Computed values

tetragonal CdBaCl4 (P4/nbm, no. 125)
functional: r²SCAN+rVV10 shifted to the HSE06 gap
direct absorption edge (α = 1 μm⁻¹): 5.47 eV
theoretical absorption onset relative to the band gap: 0.02 eV
direct absorption edge (α = 10 μm⁻¹): 5.98 eV
absorption coefficient at 589 nm from direct transitions: 0.00 per μm
ideal solar cell efficiency for a 0.5 μm thick absorber with direct absorption only: 0.0 %

tetragonal Ag2LiPS4 (I-4, no. 82)
functional: r2SCAN
in-plane (ab) electron effective mass: 0.33 m₀
electron effective mass along [001]: 0.45 m₀

orthorhombic Cr5V3Ti4 (Amm2, no. 38)
functional: r2SCAN
titanium 3d density of states at the Fermi energy per eV per titanium atom: 1.01
vanadium 3d density of states at the Fermi energy per eV per vanadium atom: 0.84
chromium 3d density of states at the Fermi energy per eV per chromium atom: 0.70

ordered inverse spinel MnMg2O4
functional: r²SCAN+U
hydrostatic pressure coefficient of the energy gap: 24.0 meV/GPa
theoretical hydrostatic deformation potential of the gap (dE_g/dlnV): -3.98 eV
theoretical slope of the minimum direct gap vs. ln(V/V_0): -3.74 eV
volume dependence of the magnetic moment, ∂ln m/∂ln V: 0.38
hydrostatic bulk modulus: 166 GPa

trigonal La2PbBr2 (P-3m1, no. 164)
functional: r²SCAN+rVV10 shifted to the HSE06 gap
theoretical absorption onset relative to the band gap: 0.34 eV
direct absorption edge (α = 10 μm⁻¹): 0.99 eV
absorption coefficient at 589 nm from direct transitions: 24 per μm
ideal solar cell efficiency for a 0.5 μm thick absorber with direct absorption only: 10.8 %

monoclinic CrCuKF6 (P2_1/c, no. 14)
functional: HSE06
largest unsigned sphere-projected magnetic moment among chromium sites: 2.41 μ_B
largest unsigned sphere-projected magnetic moment among copper sites: 0.83 μ_B

triclinic OsCsHCl6 (P-1, no. 2)
functional: r²SCAN+rVV10 shifted to the HSE06 gap
index of refraction at 589 nm along a principal axis tilted 35° from a: 1.99
n(589 nm) at 47° from the b axis: 2.15
index of refraction at 589 nm for light polarized 37° from the c-axis: 2.17

CaFe2Si2 (I4/mmm)
functional: r2SCAN
V_zz(Ca): -1.22 ×10²¹ V/m²
asymmetry parameter η of the Ca EFG tensor: 0.24
Ca quadrupolar coupling constant C_Q (absolute value): 1.20 MHz
highest zero-field quadrupole resonance frequency of the Ca nuclei: 0.256 MHz
V_zz(Fe): -1.59 ×10²¹ V/m²
asymmetry parameter η of the Fe EFG tensor: 0.24

monoclinic BiNdI6 (C2, no. 5)
functional: HSE06
remark: 4f levels left out
theoretical band gap: 3.5 eV

tetragonal Pt7Ge2Sb (I4/mmm, no. 139)
functional: r2SCAN
Pt 5d electron count per atom (filled states): 9.0
occupied Pt 5d band center relative to the Fermi level: -3.55 eV
Ge 4s electron count per atom (filled states): 1.4
occupied Ge 4s band center relative to the Fermi level: -10.22 eV
Ge 4p electron count per atom (filled states): 2.8
occupied Ge 4p band center relative to the Fermi level: -5.10 eV

SmDyNBrCl2 (C2/m)
functional: r²SCAN+rVV10 shifted to the HSE06 gap
remark: 4f levels left out
direct absorption edge (α = 1 μm⁻¹): 3.86 eV
theoretical absorption onset relative to the band gap: 0.78 eV
direct absorption edge (α = 10 μm⁻¹): 4.45 eV
absorption coefficient at 589 nm from direct transitions: 0.00 per μm
ideal solar cell efficiency for a 0.5 μm thick absorber with direct absorption only: 0.1 %

SrMg3In9 (C2/m)
functional: r2SCAN
imaginary part of the interband dielectric function at 0.5 eV: 164
imaginary part of the interband dielectric function at 0.75 eV: 99
imaginary part of the interband dielectric function at 1 eV: 59
imaginary part of the interband dielectric function at 1.25 eV: 43
imaginary part of the interband dielectric function at 1.5 eV: 34
imaginary part of the interband dielectric function at 2 eV: 25

monoclinic BSeF (Pm, no. 6)
functional: r²SCAN+rVV10
B 2p electron count per atom (filled states): 1.5
occupied B 2p band centre relative to the VBM: -4.58 eV
Se 4p electron count per atom (filled states): 4.0
occupied Se 4p band centre relative to the VBM: -2.79 eV
F 2p electron count per atom (filled states): 5.4
occupied F 2p band centre relative to the VBM: -5.77 eV

rhombohedral CoSiB2O6 (R-3, no. 148)
functional: r²SCAN+U
Co 3d electron count per atom (filled states): 7.2
occupied Co 3d band centre relative to the VBM: -2.11 eV
Si 3p electron count per atom (filled states): 1.0
occupied Si 3p band centre relative to the VBM: -6.46 eV
B 2p electron count per atom (filled states): 1.0
occupied B 2p band centre relative to the VBM: -5.51 eV

tetragonal AuPd14Nb (P4/mmm, no. 123)
functional: r2SCAN
optical absorption per unit volume of a small spherical particle in water between 400 and 700 nm: 14 μm²/μm³
optical absorption per unit volume of a small spherical particle in water between 700 and 1350 nm: 3.0 μm²/μm³

tetragonal Cu2Ni5SiB2 (P4/mbm, no. 127)
functional: r2SCAN
imaginary part of the interband dielectric function at 3 eV: 8.8
imaginary part of the interband dielectric function at 5 eV: 6.4